Computed values

Formula  Symmetry  Theory  Excess enthalpy over a mechanical mixture of P-3m1 K<sub>2</sub>TiF<sub>6</sub> and P-3m1 Tl<sub>2</sub>TiF<sub>6</sub> [meV/atom]
KTlTiF6  P3m1  SCAN  5.812